Compound & Symmetry & System & Method & Frequency of the lowest Γ-point optical mode (negative values denote imaginary frequencies) [cm-1] \\
\hline
ScGaSb2 & P3m1 & on the lattice of AlGaSb2 & PET-OMAD-S (machine-learned potential) & -28.83 \\
InAlN2 & R-3m & - & DFT (PBEsol) & 109.2 \\